Compound; Symmetry; Case; Method; Remark; Result
BiInO₂; P6₃/mmc, hexagonal; ε_biax = -3.6% in the (112̄0) plane; DFT-HSE06; without LO-TO splitting; highest-frequency Γ mode without LO–TO splitting 594 cm-1
CuFeB₂; Imm2, orthorhombic; -; DFT-PBEsol; -; cell volume per atom 8.9 Å³ per atom